Simulation summary

hybrid DFT (HSE06) run on AgCaAsO4 [I-4, tetragonal] finished: calculated VBM–CBM gap = 3.22 eV